{"compound": "NaCr3Se3S2", "space_group": "P21/m, #11", "method": "DFT (PBE)", "calculated direct band gap [eV]": 0.83}